Simulation summary

Ga₃Co₃Mn₃NbTa₂ in Imm2; HSE06; mixing energy relative to TaMnCoGa and NbMnCoGa in the F4̄3m structure: -0.099 meV atom⁻¹